Computed values

Formula	System	Functional	Remark	Transition level above valence band of amorphous In2O3 (+3/+1) [eV]
oxygen-vacancy–chlorine complex near the interface of an amorphous HfO2 film on amorphous In2O3	a-HfO2 side of interface 1, d = 2.0 Å	HSE06	one site in one model; includes a wider rearrangement of the stack; this method missed its lab check	1.45